Calculated properties

1. VPdAu (space group Imm2): LDA ρ 13.77 g/cc, formation energy ΔEcp relative to the most competing phases -31 meV/atom, density of states at the Fermi energy 0.70 per eV per atom
2. stannite-type Cu2CoGeS4: r2SCAN elastic shear modulus 38 GPa, Young's modulus 98 GPa